First-principles data

We ran DFT-PBEsol on HgMg$_{4}$O$_{5}$ (C2/m, No. 12) and found that its formation energy from the elements is -2.22 eV atom⁻¹.

When Ag$_{3}$AsSe$_{4}$ (P$\bar{4}$3m, No. 215) is calculated with DFT-r2SCAN, the formation energy from the elements is -0.07 eV atom⁻¹.

When Be2MgCdSe4 (I-4) is calculated with DFT (LDA), the formation energy from the elements is -0.83 eV atom⁻¹.

When CuPd$_{2}$Sc (I4/mmm, No. 139) is calculated with DFT-PBEsol, the formation energy from the elements is -0.69 eV atom⁻¹.

We ran SOGGA on GaAl$_{2}$InO$_{6}$ (Cm, No. 8) and found that its formation energy from the elements is -2.35 eV atom⁻¹.

We ran SCAN+rVV10 on MoVS$_{4}$ (Pm, No. 6) and found that its formation energy from the elements is -1.02 eV atom⁻¹.

When Ga3BNAs3 (Pmm2) is calculated with BLYP (remark: doubtful: it includes the strain energy of another functional's geometry), the formation energy from the elements is -0.05 eV atom⁻¹.

We ran DFT-r2SCAN on Ba2CaB2O6 (R-3m) and found that its formation energy from the elements is -3.13 eV atom⁻¹.